Calculated properties

hybrid DFT (HSE06) predicts that a P-on-N substitution neighboring a Li-on-Ga substitution (PN–LiGa) in alpha-gallium nitride (charge +1, spin 1/2, about C1 symmetry, nucleus: Li with 3 N at 1.88 to 2.00 Å, 1 P at 2.28 Å and 3 Ga at 2.49 to 2.72 Å, part of the defect, 2.28 Å from the atom with the most spin) (remark: this charge is never the stable one) has a ⁷Li Fermi contact coupling A_iso of 6.96 MHz, a lithium-7 axial hyperfine parameter (A∥ − a_iso)/2 of 1.16 MHz, a C_Q(⁷Li) of -0.42 MHz, an EFG asymmetry (V_xx − V_yy)/V_zz of 0.88, an integrated spin magnetization in the atom's Voronoi volume of 0.019 electrons and an integrated s spin density inside the atomic PAW sphere of 0.001 electrons.